BEEF-vdW run on tetragonal LaOsGe₃ [I4mm] finished: density of electronic states g(E) within roughly 0.2 eV on either side of the Fermi level = 0.416 states/eV per atom
optB88-vdW run on rhombohedral SrMgCu₂ [R3m] (remark: doubtful: it includes the strain energy of another functional's geometry) finished: E_form = -0.09 eV atom⁻¹
PBEsol run on La2Ni3Ge [P-6m2], -1% biaxial strain in the (0001) plane finished: density of electronic states g(E) within roughly 0.2 eV on either side of the Fermi level = 0.694 states/eV per atom, E_strained − E_unstrained = 2.208 meV per atom, mean in-plane stress (negative in compression) = -1.885 GPa
PBEsol run on Cd6PtAg [Amm2] (remark: doubtful: it relaxed to a cell whose proportions differ from the given one's by over 8%) finished: density of electronic states g(E) within roughly 0.2 eV on either side of the Fermi level = 0.307 states/eV per atom
PBEsol run on SrCaPt2Ge2Si4 [Amm2] finished: polycrystalline longitudinal sound velocity = 4.814 km s⁻¹, polycrystalline shear wave velocity = 2.517 km s⁻¹, Debye temperature from elastic constants = 316.9 K
HSE06 run on monoclinic CdHgSe₂ [Cm], +0.75% (001) biaxial strain finished: calculated min. direct gap = 0.636 eV
PET-MAD-S 1.6 (machine-learned potential) run on cubic La₃CSb [Pm-3m] (remark: without LO-TO splitting) finished: highest-frequency Γ mode without LO–TO splitting = 203 1/cm
PBEsol run on TaVIr2O8 [Immm], -1% biaxial strain in the (001) plane finished: density of electronic states g(E) within roughly 0.4 eV on either side of the Fermi level = 0.391 states/eV per atom, spin polarization near E_F = 26.92 %, highest spin magnetic moment among all atomic sites = 0.802 μB, E_strained − E_unstrained = 4.664 meV per atom, mean in-plane stress (negative in compression) = -7.230 GPa
PET-MAD-S 1.6 (machine-learned potential) run on CaAg2In [Fm-3m], at 6 GPa (remark: without LO-TO splitting) finished: highest-frequency Γ mode without LO–TO splitting = 227 1/cm
r2SCAN+D3(BJ) run on HfTiTe4 [P2/m], at 1.5 GPa finished: maximum first-shell Ti–neighbour separation r_max = 2.784 Å, relative volume change = -4.467 %
optB88-vdW run on trigonal Pb₂BO₃Br [P321] finished: E_form = -1.94 eV atom⁻¹
r2SCAN run on cubic LaYGaAl [F-43m] finished: intrinsic resistivity at 300 K = 26.9 uOhm cm
rMS-RPBEl run on tetragonal YScCu [P4/nmm] finished: density of electronic states g(E) within roughly 0.2 eV on either side of the Fermi level = 1.238 states/eV per atom
LDA run on AuPdSn [Imm2] (remark: doubtful: it relaxed to a cell whose proportions differ from the given one's by over 8%) finished: volume per atom = 18.6 A^3/atom
r2SCAN run on ScInNb2O8 [P2] finished: bulk modulus B_0 = 180 GPa
AM05 run on La2AuCu [Pm] (remark: doubtful: it includes the strain energy of another functional's geometry) finished: E_form = -0.38 eV atom⁻¹